Calculated properties

Within r2SCAN meta-GGA, ScTi2O5 in #15 is found to have a shear modulus of 88 GPa and a Young's modulus of 229 GPa.